[DFT (PBEsol)] RhNi3Cu4 (I4/mmm): N(E) within ~0.2 eV of E_F = 1.457 states/eV per atom, spin polarization P close to the Fermi level = -43.44 %, maximum local spin moment = 0.437 μ_B
[DFT-LDA] CdZr3S (Cmcm): N(E) within ~0.2 eV of E_F = 0.926 states/eV per atom